- NiAuF6 (space group No. 147): r2SCAN meta-GGA (remark: doubtful) energy relative to the R-3 order 6.771 meV/atom
- MgTiCl6 (space group P3): mBEEF (remark: doubtful: it includes the strain energy of another functional's geometry) energy relative to the R-3 order 19.11 meV/atom
- SnCdBr6 (space group No. 147): r2SCAN meta-GGA energy relative to the R-3 order -0.178 meV/atom
- MgRhF6 (space group P-3): DFT (PBEsol) (remark: doubtful) energy relative to the R-3 order 164.2 meV/atom